Calculations on orthorhombic Na<sub>2</sub>UO<sub>4</sub> (#55) (strained +4.5% in shear between [010] and [100]) with DFT-LDA (remark: doubtful) yield a mean electron mass of 8.13 electron masses.

With TASK, we obtain for monoclinic SrPbSCl<sub>2</sub> (#10) a mean electron mass of 0.61 electron masses.